Calculated properties

compound & system & functional & remark & result \\
\hline
clean Mo(110) surface & Mo atom (bonded to 10 C, and to 3 Mo of the surface) of intact adsorbed Mo(C6H6)2, coverage 0.89 per nm² & r²SCAN+rVV10 & partly dissociated, with a bond stretched by over 18%; at best metastable, as a reacted form is lower & shortest bond length Mo-C 2.21 Å; longest bond length Mo-C 2.63 Å; shortest bond length Mo-Mo (to the surface) 2.79 Å; longest bond length Mo-Mo (to the surface) 3.28 Å; height above the adsorbate-free surface's top heavy atom 2.5 Å \\
bare Pnma-NiSi(010) (shortest cell edge along b) & Mo atom (bonded to 6 C, and to Ni of the surface) of intact adsorbed Mo(CO)6, coverage 0.89 per nm² & r²SCAN+rVV10 & the thin slab distorts; the surface is metastable, as it has a lower form; at best metastable, as a reacted form is lower; a bond of the surface opens & shortest bond length Mo-C 2.02 Å; longest bond length Mo-C 2.28 Å; bond length Mo-Ni (to the surface) 2.80 Å; height above the adsorbate-free surface's top heavy atom 2.6 Å \\
clean Ir(111) surface & Mo atom (bonded to 6 C, and to 2 Ir of the surface) of intact adsorbed Mo(CO)6, coverage 0.98 per nm² & r²SCAN+rVV10 & at best metastable, as a reacted form is lower & shortest bond length Mo-C 2.00 Å; longest bond length Mo-C 2.39 Å; shortest bond length Mo-Ir (to the surface) 2.83 Å; longest bond length Mo-Ir (to the surface) 2.84 Å; height above the adsorbate-free surface's top heavy atom 2.5 Å \\